DFT results

- rhombohedral Sr2SiGeH12 (R-3m): HSE06 formation energy -0.14 eV/atom
- Rh5CoAl4 (P4/mmm): PET-OMat-S (machine-learned potential) formation energy -0.84 eV/atom
- HfTaAg (P4/nmm): OFR2 (remark: doubtful: it includes the strain energy of another functional's geometry) formation energy -0.06 eV/atom
- Cu2CdGeS3Se (Cm): mBEEF (remark: doubtful: it includes the strain energy of another functional's geometry) formation energy -0.43 eV/atom
- monoclinic BaTa2Se6 (C2/m): HSE06 formation energy -1.04 eV/atom
- triclinic Ba4SnGe3O12 (P1): HSE06 formation energy -2.34 eV/atom
- cubic SrCaScCuO6 (F-43m): HSE06 (remark: doubtful: it includes the strain energy of another functional's geometry) formation energy -1.97 eV/atom
- La2YIrO7 (Ama2): r2SCAN formation energy -2.89 eV/atom
- orthorhombic Zr2TiSnO8 (Pmma): HSE06 formation energy -2.96 eV/atom
- NbFeP (Pnma): MACE-MPA-0 (machine-learned potential) formation energy -0.89 eV/atom
- tetragonal Pd7AlGe2 (I4/mmm): r2SCAN formation energy -0.56 eV/atom
- tetragonal W3Mo2Si10 (I4/mmm): r2SCAN+SOC formation energy -0.36 eV/atom